First-principles data

- diffusion of Ni along the fcc Cu Σ5 (310)[001] symmetric tilt GB: DFT-PBEsol (remark: the same calculation in r2SCAN missed its lab check) vacancy-mediated migration barrier of substitutional Ni on Cu sites along [001], as an Ni–vacancy pair 0.78 eV, vacancy-mediated migration barrier of substitutional Ni on Cu sites along [1-30], as an Ni–vacancy pair 0.89 eV, activation energy for migration of the Ni interstitial or interstitialcy along [001] 0.46 eV, activation energy for migration of the Ni interstitial or interstitialcy along [1-30] 0.91 eV